Calculated properties

With r²SCAN+rVV10, we obtain for BaCu (P6<sub>3</sub>/mmc) a modulus of elasticity in shear of 7.4 GPa and a tensile modulus of 19.6 GPa.